According to GGA-PBEsol, VW2N3 (P-62c) (remark: doubtful: the cell and its end members may not have kept one structure) has a mixing enthalpy with respect to P-6m2 WN and P-6m2 VN of -80.96 meV atom⁻¹.